Q: What does transition-state theory on r²SCAN+rVV10 (no better than guessing on published processes) give for the initial uptake of bis(ethylcyclopentadienyl)ruthenium after the inhibitor (dimethylamino)trimethylsilane (100 Pa; a layer with a one-molecule gap in each cell wherever it stays, which leaves SiOCH with none) on amorphous WO3 with 4.1 OH per nm² (a model of tungsten's native oxide) versus methylated amorphous SiO2 (a model of SiOCH), with 2.8 Si-CH3 and 1.4 OH per nm² (precursor at 10 Pa) (remark: this method missed its lab check on sticking probabilities; first steps on ideal surfaces, not a film's selectivity; one patch of a glass that a learned potential made; the slab may have a lower form; this approach missed its lab check on selectivity; uptake on SiOCH may be too high; uptake on oxidised W may be too low)?
A: The orders of magnitude in uptake-rate ratio, oxidized W over SiOCH, at 250 °C is -5.2 and the orders of magnitude in uptake-rate ratio, oxidized W over SiOCH, at 350 °C is -5.3.